DFT results

1. RuLuAsO (P4/nmm, #129): DFT (r2SCAN) cell volume per atom 16 Å³ per atom